According to HSE06, hexagonal LiCaBi (space group P-62m, #189) has a calculated band gap of 1.2 eV. According to HSE06, monoclinic Bi2Sn4Se7 (space group C2/m, #12) has a calculated band gap of 0.0 eV. At the HSE06 level, triclinic BiCu2VO6 (space group P-1, #2) shows a calculated band gap of 3.4 eV. According to r2SCAN+rVV10, monoclinic TlAuSnS3 (space group P2_1/m, #11) has a calculated band gap of 0.9 eV. According to HSE06, monoclinic Sr7Pd4O15 (space group Pc, #7) has a calculated band gap of 2.6 eV. At the r2SCAN level, cubic PmRhTe (space group F-43m, #216) (remark: 4f levels left out) shows a calculated band gap of 0.9 eV. At the HSE06 level, orthorhombic MgMnB14 (space group Imma, #74) shows a calculated band gap of 0.8 eV. According to r2SCAN, monoclinic Ba8IrPdAu2 (space group P2/m, #10) has a calculated band gap of 0.0 eV. At the HSE06 level, orthorhombic KPb2AcCl8 (space group Pmmm, #47) shows a calculated band gap of 4.4 eV. At the HSE06 level, monoclinic U2O3Br4 (space group C2/m, #12) shows a calculated band gap of 2.8 eV. At the r2SCAN level, K4SrNp3O12 (space group Im-3m) shows a calculated band gap of 1.7 eV. According to r2SCAN, orthorhombic Ba2Au3Al5 (space group Ibam, #72) has a calculated band gap of 0.0 eV. According to HSE06, monoclinic BaSiO3 (space group C2/c, #15) has a calculated band gap of 6.3 eV. According to HSE06, tetragonal RbNaAl2Si2 (space group P4mm, #99) has a calculated band gap of 0.0 eV. At the r2SCAN level, Ba3Sr3Ca (space group P63/m) shows a calculated band gap of 0.0 eV. According to r2SCAN, Ca3Mg2Zn7 (space group R-3m) has a calculated band gap of 0.0 eV.